[PBEsol] NaPAsI (space group Pmm2, orthorhombic), constrained to the AgPAsI lattice: theoretical band gap = 0.00 eV